Simulation summary

L12 AlNi3, non-spin-polarized; r2SCAN meta-GGA; mean atomic volume: 10.9 A^3/atom
BaTe2 (space group I4/mcm); HSE06 hybrid DFT; static relative permittivity: 11.1
Ga3Se4 (space group Fd-3m, #227); linear response in r2SCAN; λ: 0.58
NdNa3Br6(11-26) slab (space group R-3, #148); r2SCAN+rVV10 (remark: perhaps lowered by a distortion); surface energy σ: 0.29 J/m²
suredaite (SnPbS3); a thermal average over PBEsol's bands (fitted to HSE06's, with spin-orbit coupling); valence-band conductivity effective mass based on HSE06 bands: 0.622 m_0
AlGe (space group P63/mmc); r2SCAN meta-GGA; mean atomic volume: 22.7 A^3/atom
α-Al2SrO4; Boltzmann equation in r2SCAN; relative coherence contribution to the lattice thermal conductivity at 300 K (BTE, r2SCAN): 20.46 %; lattice thermal conductivity anisotropy κ_max/κ_min at 300 K (r2SCAN): 1.15; lowest directional κ_L at 300 K (r2SCAN): 2.51 W/mK; mean relative phonon linewidth at 300 K (r2SCAN): 2.3 %; directionally averaged lattice thermal conductivity κ_L at 300 K from the r2SCAN phonon BTE: 2.73 W/mK
La4Re6O19 (space group I23); r2SCAN meta-GGA; ΔE_f: -2.47 eV/atom
LiBS2 (space group I-42d, #122); r2SCAN meta-GGA; mean atomic volume: 14.8 A^3/atom
InGeSe3 (space group R-3), (0001) surface; r2SCAN+rVV10; surface energy σ: 0.14 J/m²
AlCdSbTe (space group R3m, #160); r2SCAN meta-GGA; electronic part of the relative permittivity (ε_el): 9.05; lowest zone-center optical phonon frequency: 40 cm⁻¹; maximum phonon frequency ω_max: 316 cm⁻¹
CdAg4Sr (space group Cmmm, #65); r2SCAN meta-GGA; majority-minus-minority spin polarisation of the current: 0.00 %; smallest principal plasma frequency: 5.06 eV; largest principal plasma frequency: 7.61 eV; ρλ product: 12.9 10⁻¹⁶ Ω m²; best-axis ρλ product: 9.0 10⁻¹⁶ Ω m²; ρ_0λ along the worst transport axis: 18.3 10⁻¹⁶ Ω m²
SnOs (space group P213, #198); r2SCAN meta-GGA; r2SCAN-BTE κ_l ∥ a at 300 K: 3.41 W/mK; lattice thermal cond. κ_latt ∥ b (T = 300 K, r2SCAN, Boltzmann eq.): 3.41 W/mK; c-axis phonon thermal conductivity κ_ph at T = 300 K (Boltzmann transport equation, r²SCAN meta-GGA): 3.41 W/mK; phonon mean-free-path at a normalised accumulated thermal conductivity of 0.5 at 300 K (Peierls–Boltzmann equation, r²SCAN): 22.2 nm; κ_L (avg., isotopically pure, 300 K, r2SCAN-BTE): 3.44 W/mK; four-phonon contribution to the total scattering rate of heat-carrying phonons at 300 K (BTE, r2SCAN): 4.5 %
InHg2AgTe4 (space group I-42m, #121); r2SCAN meta-GGA; phonon mean-free-path at a normalised accumulated thermal conductivity of 0.5 at 300 K (Peierls–Boltzmann equation, r²SCAN): 43.0 nm; four-phonon contribution to the total scattering rate of heat-carrying phonons at 300 K (BTE, r2SCAN): 40.3 %
VBO4 (space group I-4, #82); HSE06 hybrid DFT; computed band-gap energy: 4.50 eV
Mn2HgCuO6 (space group C2/m, #12); HSEsol; computed band-gap energy: 2.41 eV
Zn3TeS2 (space group Fdd2); AMSET without the carriers' screening of phonons (r2SCAN's bands fitted to HSE06's, with spin-orbit coupling); Fröhlich scattering fraction for electrons in the impurity-free crystal at 600 K: 96 %; AMSET peak σS² along the most favourable axis divided by σS² along the least favourable axis at equal n-type doping and 600 K: 1.1; maximum n-type power factor along the best axis at 600 K (AMSET): 4.4 μW/(cm K²); electrical conductivity at an electron concentration of 10¹⁹ cm⁻³ and 600 K (AMSET): 129 S/cm; electron mobility at n = 10¹⁹ cm⁻³ and 600 K (AMSET): 81 cm2/V·s
RbAlSiO4 (space group Pna21); HSE06, on the structure from r2SCAN, of the electrons alone, at long wavelengths; index of refraction calculated with HSE06: 1.530; birefringence Δn calculated with HSE06: 0.006 [measured: refractive index = 1.526 (at 589 nm, along c)]
tetragonal spinel Cr2CuO4; Boltzmann equation in the hybrid HSE06; mode-averaged phonon linewidth normalized by frequency at 300 K with the HSE06 hybrid functional: 2.2 %
LuAM (Al2Lu4O9); r2SCAN+rVV10; bulk modulus B_0: 154 GPa
Na2HgO2 (space group I4/mmm); r2SCAN+rVV10; bulk modulus B_0: 54 GPa
Sn2SeS (space group Pmn21, #31), temperature: 300; r2SCAN+rVV10; c-axis phonon thermal conductivity κ_ph at T = 300 K (Boltzmann transport equation, r²SCAN meta-GGA): 1.48 W/mK
Sn2LiTe3 (space group Immm, #71); r2SCAN+rVV10; hyperbolic window width ΔE: 0.08 eV; metric chroma (C*): 2; lightness L*: 78; a* value: -1; CIE 1976 colour parameter b*: 1; smallest principal value of ħω_p: 2.71 eV
PbGe2I6 (space group P-31m); HSE06+D3; ΔE_f: -0.43 eV/atom
Sb4Se3 (space group R-3m); r2SCAN+rVV10; modulus of elasticity in shear: 21 GPa; Young's modulus E: 54 GPa
calcite-type VBO3; r2SCAN+DMFT at 600 K with no U on the anions, paramagnetic, at long wavelengths; long-wavelength index of refraction from dynamical mean-field theory: 2.07
TcSc3 (space group P63/mmc, #194); r2SCAN+rVV10; density: 4.89 g/cm³; decomposition energy ΔE_d (compound minus competing phases): 130 meV/atom; cohesive energy per atom: 4.86 eV/atom; electronic density of states at the Fermi level N(E_F): 0.62 per eV per atom
YAlO3 (space group Pnma); r2SCAN meta-GGA; fraction of the positive contribution to thermal expansion canceled by modes with negative Grüneisen parameters at 300 K (r2SCAN): 0.00 %; r2SCAN full-QHA average linear CTE at 300 K: 7.1 ppm/°C; absolute deviation from 5 × 10⁻⁶/K of the average CLTE between 300 and 1000 K, calculated with r²SCAN: 3.68 ppm/°C [measured: linear thermal expansion coefficient = 9 10⁻⁶/K (perovskite, single crystal)]
ZnCd3O4(230) slab (space group Pmn21, #31); r2SCAN meta-GGA; surface energy σ: 0.98 J/m²
ZnGa2SiAs4 (space group I-4); r2SCAN meta-GGA; ΔE_f: -0.36 eV/atom
Zn3MgSe4 (space group P-43m, #215); r2SCAN meta-GGA; ΔE_f: -0.99 eV/atom
AlLiSe2(120) slab (space group Pna21, #33); r2SCAN meta-GGA; surface energy σ: 0.52 J/m²